Computed values

Formula; Case; Functional; In-C(ligand) bond order (Wiberg); WBI_min(In–OH2); Largest Wiberg index between indium and any aqua ligand
[In(CN)(H2O)5]²⁺ in aqueous solution; "octahedral, singlet, ligand bound by 1 C; ligand, in any protonation state: cyanide"; ωB97M-V/SMD//B3LYP-D4 with no outer waters; 0.66; 0.29; 0.30